## oxygen vacancy (V_O) in a-InGaZnO4, mean over O sites bonded to 1 In + 3 Zn
r2SCAN results
remark: a learned potential made the glass; not checked against measurements
energy relative to the average O site (charge +2): -0.15 eV

## interstitial H in amorphous In-Ga-Zn-O with an In:Ga:Zn atomic ratio of 1:3:6, mean over O sites bonded to 2 In + 2 Zn
r2SCAN results
remark: a learned potential made the glass; not checked against measurements
energy relative to the average O site (charge +1): -0.02 eV

## interstitial H in amorphous In-Zn oxide (In:Zn = 1:3), mean over O sites bonded to 1 In + 4 Zn
r2SCAN results
remark: a learned potential made the glass; not checked against measurements
energy relative to the average O site (charge +1): 0.14 eV

## interstitial H in amorphous In-Ga-Zn oxide (In:Ga:Zn = 2:1:1), mean over O sites bonded to 2 In + 1 Ga + 1 Zn
r2SCAN results
remark: a learned potential made the glass; not checked against measurements
energy relative to the average O site (charge +1): 0.22 eV